Calculated properties

When Ru(C6H6)(chd) adsorbed on Ru(0001) precovered with 1.3 C6H6 per nm² (1.59 nm² cell, chd: 1,3-cyclohexadiene) is calculated with rev-vdW-DF2, the shortest bond from adsorbate C to surface Ru is 2.28 Å, the longest Ru-C bond length within the adsorbate is 2.31 Å and the longest C-C bond length within the adsorbate is 1.54 Å.